DFT results

r2SCAN with HSE06 band edges run on Nb3Al on amorphous HfO2 (remark: a learned potential made the glass; doubtful) finished: p-type barrier height = 4.17 eV
r2SCAN+rVV10 run on trigonal GeO₂(101̄0) covered by orthorhombic LaInO₃(110) finished: shortest nearest-neighbour distance across the interface = 1.74 Å
r2SCAN+rVV10 run on F-43m BN(110) on P63/mmc MoSe2(0001) finished: work of separation per unit area = 0.334 J/m², shortest nearest-neighbour distance across the interface = 3.25 Å, interface dipole Δ = -0.0130 eV
r2SCAN+rVV10 run on I-42d AgAlS2(101) on Pm-3m BaSnO3(100) finished: work of separation per unit area = 1.41 J/m², shortest nearest-neighbour distance across the interface = 1.75 Å, interface dipole Δ = 1.49 eV